First-principles data

r2SCAN meta-GGA run on La2ZnAl intermetallic (#123) finished: absorption of a small sphere in water (400 to 700 nm) = 15 μm²/μm³, absorption of a small sphere in water (700 to 1350 nm) = 3.9 μm²/μm³